DFT results

## trigonal MnFe₂Co (space group P3m1)
SevenNet-0 (machine-learned potential) results
cell volume per atom: 11 Å³ per atom

## cubic LaAu (space group Pm3̄m)
PET-OMAD-S (machine-learned potential) results
cell volume per atom: 26 Å³ per atom